- hydrolysis of the Si–O bond in the SiO2 cluster model SiF3-OSiH3 by H2O in aqueous solution, 6 additional explicit water molecules, pure water, associative mechanism: ωB97M-V/SMD//B3LYP-D4 (remark: this method missed its lab check; the change with temperature is unreliable; rough, as its top isn't a saddle) maximum Gibbs energy rise from the reactants or any on- or off-path minimum to a later transition state at 80 °C 35.8 kJ mol⁻¹, log10 of the Eyring rate constant per bond (s⁻¹) in pure water at 80 °C 7.6, maximum Gibbs energy rise from the reactants or any on- or off-path minimum to a later transition state at 160 °C 49.8 kJ mol⁻¹, log10 of the Eyring rate constant per bond (s⁻¹) in pure water at 160 °C 7.0
- HF-induced splitting of In(OH)2(H2O)-PH2 (InP model cluster) at its In–P bond under aqueous conditions, 1 additional explicit water molecule(s), 1 M etchant, pathway starting with coordination of the new group to the metal: ωB97M-V/SMD//B3LYP-D4 (remark: this method missed its lab check; the change with temperature is unreliable; the metal has fewer neighbors than in many solids, so may react far more easily than its film; the metal may hold too few waters; ωB97M-V's barriers on metals are below measured ones) maximum Gibbs energy rise from the reactants or any on- or off-path minimum to a later transition state at 80 °C 95.5 kJ mol⁻¹, common logarithm of the transition-state theory (TST) rate per bond per second in 1 molar etchant at 80 °C -1.3
- the aqueous cleavage of the Al-N bond of AlF2(H2O)-NHAl(OH)2(H2O) (a cluster model of AlN) by water, 3 further explicit waters, in pure water, hydrolysis: ωB97M-V/SMD//B3LYP-D4 (remark: this method missed its lab check; the change with temperature is unreliable; the metal has fewer neighbors than in many solids, so may react far more easily than its film; the metal may hold too few waters; ωB97M-V's barriers on metals are below measured ones; forms with a further bridge, which can be much lower, were left out) activation free energy at 80 °C (largest rise from the reactants or any earlier minimum) 62.0 kJ mol⁻¹, log10 of the Eyring rate constant per bond (s⁻¹) in pure water at 80 °C 3.7, activation free energy at 160 °C (largest rise from the reactants or any earlier minimum) 64.2 kJ mol⁻¹, log10 of the Eyring rate constant per bond (s⁻¹) in pure water at 160 °C 5.2
- hydrolysis of the Ge-Ge bond in Ge(OH)2F-GeH3 (a cluster model of germanium) in aqueous solution, 3 additional explicit water molecules, pure water, associative mechanism: ωB97M-V/SMD//B3LYP-D4 (remark: this method missed its lab check; the change with temperature is unreliable; ωB97M-V's barriers for Ge and SiGe are far above those from measured etch rates) activation free energy at 80 °C (largest rise from the reactants or any earlier minimum) 173.0 kJ mol⁻¹, log10 of the Eyring rate constant per bond (s⁻¹) in pure water at 80 °C -12.7, activation free energy at 160 °C (largest rise from the reactants or any earlier minimum) 186.9 kJ mol⁻¹, log10 of the Eyring rate constant per bond (s⁻¹) in pure water at 160 °C -9.6
- hydrolysis of the Ta–O bond in the Ta2O5 cluster model TaO(OH)2-OTaO(OH)2 by H2O in aqueous solution, no additional explicit H2O molecules, 1 mol/L etchant, hydrolytic route: ωB97M-V/SMD//B3LYP-D4 (remark: this method missed its lab check; the change with temperature is unreliable; the metal has fewer neighbors than in many solids, so may react far more easily than its film; the metal may hold too few waters; ωB97M-V's barriers on metals are below measured ones; forms with a further bridge, which can be much lower, were left out) activation free energy at 80 °C (largest rise from the reactants or any earlier minimum) 48.2 kJ mol⁻¹, log10 of the Eyring rate constant per bond (s⁻¹) in pure water at 80 °C 5.7, activation free energy at 160 °C (largest rise from the reactants or any earlier minimum) 49.7 kJ mol⁻¹, log10 of the Eyring rate constant per bond (s⁻¹) in pure water at 160 °C 7.0
- wet-etch step in which aqueous F⁻ breaks the Ge-Si bond of the SiGe cluster model GeH2(SiH3)-SiH3, no additional explicit waters, 1 M etchant, direct pathway without adduct formation: ωB97M-V/SMD//B3LYP-D4 (remark: this method missed its lab check; the change with temperature is unreliable; rough, as its top isn't a saddle; with so few waters the barrier may be far off; ωB97M-V's barriers for Ge and SiGe are far above those from measured etch rates) activation free energy at 80 °C (largest rise from the reactants or any earlier minimum) 98.4 kJ mol⁻¹, common logarithm of the transition-state theory (TST) rate per bond per second in 1 molar etchant at 80 °C -1.7
- H3PO4-induced splitting of SiF3-N(CH3)SiH3 (SiCN model cluster) at its Si–N bond under aqueous conditions, plus 3 explicit H2O, etchant conc. 1 M, proceeding associatively: ωB97M-V/SMD//B3LYP-D4 (remark: this method missed its lab check; the change with temperature is unreliable; rough, as its top isn't a saddle; ωB97M-V's Si-N barriers are far below those from measured etch rates) activation free energy at 80 °C (largest rise from the reactants or any earlier minimum) 47.8 kJ mol⁻¹, common logarithm of the transition-state theory (TST) rate per bond per second in 1 molar etchant at 80 °C 5.8, activation free energy at 160 °C (largest rise from the reactants or any earlier minimum) 63.5 kJ mol⁻¹, common logarithm of the transition-state theory (TST) rate per bond per second in 1 molar etchant at 160 °C 5.3
- silicon nitride wet-etch step in which water, aided by H3PO4, cleaves the Si-N bond of the model cluster Si(NHSiH3)(OH)2-NHSiH3 in aqueous solution, plus 3 explicit H2O, etchant conc. 1 M, proceeding associatively: ωB97M-V/SMD//B3LYP-D4 (remark: this method missed its lab check; the change with temperature is unreliable; another of the molecules may react from a side branch more easily; ωB97M-V's Si-N barriers are far below those from measured etch rates) activation free energy at 80 °C (largest rise from the reactants or any earlier minimum) 63.1 kJ mol⁻¹, activation free energy at 160 °C (largest rise from the reactants or any earlier minimum) 81.1 kJ mol⁻¹
- aqueous oxidation of the Si-Ge bond of Si(OH)2-Ge on an edge of a ten-atom cage cut from silicon and capped with H, as on a (100) face, with Si elsewhere (a cluster model of SiGe) by peracetic acid, multistep oxidation in 1 M etchant with 3 extra explicit solvent waters: ωB97M-V/SMD//B3LYP-D4 (remark: this method missed its lab check; the change with temperature is unreliable; ωB97M-V's barriers for Ge and SiGe are far above those from measured etch rates) activation free energy at 80 °C (largest rise from the reactants or any earlier minimum) 83.5 kJ mol⁻¹, common logarithm of the transition-state theory (TST) rate per bond per second in 1 molar etchant at 80 °C 0.5
- Si–C bond cleavage by aqueous NH2O⁻ in the low-k organosilicate cluster model Si(OH)F2-CH3, plus 3 explicit H2O, etchant conc. 1 M, proceeding associatively: ωB97M-V/SMD//B3LYP-D4 (remark: this method missed its lab check; the change with temperature is unreliable) maximum Gibbs energy rise from the reactants or any on- or off-path minimum to a later transition state at 80 °C 125.0 kJ mol⁻¹, common logarithm of the transition-state theory (TST) rate per bond per second in 1 molar etchant at 80 °C -5.6
- Si-Si bond scission of the C-doped Si model cluster Si(OH)3-SiH2CH3 by HF2⁻ in water, plus 3 explicit H2O, etchant conc. 1 M, proceeding associatively: ωB97M-V/SMD//B3LYP-D4 (remark: this method missed its lab check; the change with temperature is unreliable) activation free energy at 80 °C (largest rise from the reactants or any earlier minimum) 95.7 kJ mol⁻¹, common logarithm of the transition-state theory (TST) rate per bond per second in 1 molar etchant at 80 °C -1.3
- the aqueous cleavage of the Si-O bond of Si(OH)3-OSi(CH3)3 (a cluster model of a silylated oxide or low-k film) by acid hydrolysis with H3O⁺, 3 further explicit waters, etchant at 1 mol/L, associative path: ωB97M-V/SMD//B3LYP-D4 (remark: this method missed its lab check; the change with temperature is unreliable; probably too high, as the hydronium must stay beside the bond) activation free energy at 80 °C (largest rise from the reactants or any earlier minimum) 101.3 kJ mol⁻¹, common logarithm of the transition-state theory (TST) rate per bond per second in 1 molar etchant at 80 °C -2.1, activation free energy at 160 °C (largest rise from the reactants or any earlier minimum) 118.7 kJ mol⁻¹, common logarithm of the transition-state theory (TST) rate per bond per second in 1 molar etchant at 160 °C -1.4
- silicon nitride wet-etch step in which water, aided by H3PO4, cleaves the Si-N bond of the model cluster Si(NH2)3-NH2 in aqueous solution, plus 3 explicit H2O, etchant conc. 1 M, proceeding associatively: ωB97M-V/SMD//B3LYP-D4 (remark: this method missed its lab check; the change with temperature is unreliable; ωB97M-V's Si-N barriers are far below those from measured etch rates) activation free energy at 80 °C (largest rise from the reactants or any earlier minimum) 37.9 kJ mol⁻¹, common logarithm of the transition-state theory (TST) rate per bond per second in 1 molar etchant at 80 °C 7.3, activation free energy at 160 °C (largest rise from the reactants or any earlier minimum) 37.8 kJ mol⁻¹, common logarithm of the transition-state theory (TST) rate per bond per second in 1 molar etchant at 160 °C 8.4
- HF-induced Si–Si bond scission in the silicon model cluster Si(SiH3)(OH)2–SiH3 in the aqueous phase, plus 6 explicit H2O, etchant conc. 1 M, proceeding associatively: ωB97M-V/SMD//B3LYP-D4 (remark: this method missed its lab check; the change with temperature is unreliable; rough, as its top isn't a saddle) activation free energy at 80 °C (largest rise from the reactants or any earlier minimum) 74.6 kJ mol⁻¹, common logarithm of the transition-state theory (TST) rate per bond per second in 1 molar etchant at 80 °C 1.8
- wet chemical oxidation of the Si-Si bond of Si(OH)3-SiH2SiH3 (Si cluster model) with aqueous H2O2, multistep oxidation in 1 M etchant with 3 extra explicit solvent waters: ωB97M-V/SMD//B3LYP-D4 (remark: this method missed its lab check; the change with temperature is unreliable) activation free energy at 80 °C (largest rise from the reactants or any earlier minimum) 119.3 kJ mol⁻¹, common logarithm of the transition-state theory (TST) rate per bond per second in 1 molar etchant at 80 °C -4.8
- Si(OH)F2-CH2SiH3 Si-C bond oxidation by the anion HO2⁻ in aqueous solution, cluster model of SiC or SiCO, multistep oxidation in 1 M etchant with 3 extra explicit solvent waters: ωB97M-V/SMD//B3LYP-D4 (remark: this method missed its lab check; the change with temperature is unreliable; B3LYP-D4 and ωB97M-V disagree, so the saddle may be misplaced; probably too high, as this functional overestimates saddles with a long O-O bond) maximum Gibbs energy rise from the reactants or any on- or off-path minimum to a later transition state at 80 °C 120.6 kJ mol⁻¹, common logarithm of the transition-state theory (TST) rate per bond per second in 1 molar etchant at 80 °C -5.0